DFT results

Mg3RhAl3Si2 (P-62m), (10-10) surface, 17.4 Å film
functional: optB88-vdW
remark: doubtful: it includes the strain energy of another functional's geometry
surface formation energy: 0.94 J/m^2

Li2MnTeO6 (R3), Se substituting for Te, 1 in 4
functional: DFT (r2SCAN)
net spin magnetisation per cell: 12 μ_B
largest on-site spin moment: 2.606 μ_B

(110)-oriented NiCuAl2 surface (Fm-3m), 6.2 Å thick film
functional: DFT (LDA)
remark: doubtful: it includes the strain energy of another functional's geometry
surface formation energy: 1.58 J/m^2

Cu9ZnGa2 (P4/mmm), V_Cu^× (site 2 of 4), 48-atom cell, chemical potentials of the pure elements
functional: DFT-PBEsol
formation enthalpy: 0.86 eV

(110)-oriented Pb5S3Se2 surface (C2/m), 8.0 Å thick film
functional: EV93
ionization energy: 4.27 eV

Mg3Sc2SiO8 (Cm), V_Mg^× (site 2 of 3), 28-atom cell, chemical potentials of the pure elements
functional: MACE-MPA-0 (machine-learned potential)
formation enthalpy: 7.22 eV

Li2S (P63/mmc), (11-20) surface, 7.8 Å film
functional: DFT (LDA)
calculated bandgap: 3.21 eV

Ga5AlN4P2 (P3), S_N (next to 1 Al and 3 Ga), 1 out of 12
functional: hybrid DFT (HSE06)
calculated largest Eg near the Fermi energy: 1.266 eV
calculated HOMO-LUMO gap: 0.000 eV

CuBSSe (I212121), Ga substituting for B, 1 in 10
functional: DFT (r2SCAN)
calculated largest Eg near the Fermi energy: 1.857 eV
calculated HOMO-LUMO gap: 1.857 eV

KGeO6I (P312), neutral O interstitial, 27-atom cell, from the pure elements
functional: hybrid DFT (HSE06)
formation enthalpy: 1.90 eV

CaFePC (P4/nmm)
functional: hybrid DFT (HSE06)
mean density of states in a window of roughly ±0.4 eV centred on EF: 0.243 states/eV per atom
degree of spin polarisation around EF: -6.96 %
largest on-site spin moment: 2.497 μ_B

BaMo3Te3 (P6_3/m)
functional: DFT (r2SCAN)
calculated bandgap: 0.00 eV

(001)-oriented PdAsS surface (P2_13), 5.9 Å thick film
functional: WC
mean density of states in a window of roughly ±0.2 eV centred on EF: 0.498 states/eV per atom

(100)-oriented CaCuAl surface (I4/mmm), 4.3 Å thick film
functional: optB86b-vdW
mean density of states in a window of roughly ±0.2 eV centred on EF: 0.787 states/eV per atom

PtTeCl2 (P-1), isolated sheet, thickness of 4 layers
functional: r2SCAN+rVV10
remark: doubtful
mh* (harmonic average over directions): 1.893 mₑ

(100)-oriented TaWMo2 surface (Immm), 11.1 Å thick film
functional: hybrid DFT (HSE06)
remark: doubtful: it includes the strain energy of another functional's geometry
surface formation energy: 3.93 J/m^2

Co2Sb3 (R-3c)
functional: DFT (r2SCAN)
volume: 19.1 Å³/atom

Pt3Cu4 (I4/mmm), (100) surface, 4.1 Å film
functional: r2SCAN+SOC
mean density of states in a window of roughly ±0.2 eV centred on EF: 0.820 states/eV per atom

(110)-oriented CaYRh2 surface (P4/mmm), 7.1 Å thick film
functional: r2SCAN+D3(BJ)-ATM
mean density of states in a window of roughly ±0.2 eV centred on EF: 0.678 states/eV per atom

(010)-oriented Hf5Zr2N2 surface (C2/m), 8.8 Å thick film
functional: r2SCAN+SOC
mean density of states in a window of roughly ±0.2 eV centred on EF: 0.752 states/eV per atom

ScSbTe3 (Pnma)
functional: DFT (r2SCAN)
cell length a: 10.61 Å
unit cell dimension b: 4.225 Å
lattice constant c: 15.04 Å
density ρ: 5.417 g/cc
average nearest-neighbor distance: 2.865 Å
shortest interatomic distance: 2.856 Å

FeBi2F8 (C2/m), (110) surface, 11.5 Å film
functional: DFT (r2SCAN)
magnetic moment: 0.36 μB per atom

RuPt (R-3m)
functional: DFT-PBEsol
mean density of states in a window of roughly ±0.4 eV centred on EF: 1.289 states/eV per atom

SrTi4O8 (R-3m)
functional: TM
mean density of states in a window of roughly ±0.4 eV centred on EF: 0.583 states/eV per atom

(11-20)-oriented L11-ordered AuCu surface, 12.7 Å thick film
functional: DFT-PBEsol
surface formation energy: 1.40 J/m^2

Ti2Ta2Pt4Al3Cu5 (Fmm2)
functional: DFT (r2SCAN)
mean density of states in a window of roughly ±0.4 eV centred on EF: 0.467 states/eV per atom

(110)-oriented tetragonal cerium dicarbide surface (I4/mmm), 13.1 Å thick film
functional: DFT-PBEsol
remark: doubtful: the average over energy may be far from the value at the Fermi level itself, and can even change the other way
mean density of states in a window of roughly ±0.2 eV centred on EF: 1.694 states/eV per atom

LuScS2Br2, Se substituting for Br (next to 2 Lu) in a sheet, 1 in 12
functional: hybrid DFT (HSE06)
remark: doubtful
ionization energy: 7.30 eV

silver aluminium selenide (R-3m)
functional: DFT (r2SCAN)
cell length a: 3.734 Å
lattice constant c: 22.98 Å
density ρ: 5.256 g/cc
average nearest-neighbor distance: 2.490 Å
shortest interatomic distance: 2.470 Å
measured: AgAlSe2 (chalcopyrite, I-42d): density = 5.07 g/cm³ (X-ray)

RbNa4I5 (C2/m), (010) surface, 9.3 Å film
functional: hybrid DFT (HSE06)
calculated smallest valence-to-conduction band gap at the same k-point: 4.235 eV

HfSTe (P3m1), sheet, 1 layer
functional: r2SCAN+D3(BJ)
ionization energy: 4.82 eV

WCoNi2Si5 (P3m1)
functional: MACE-MPA-0 (machine-learned potential)
remark: without LO-TO splitting
highest phonon wavenumber at q = 0 (without LO–TO splitting): 343 cm^-1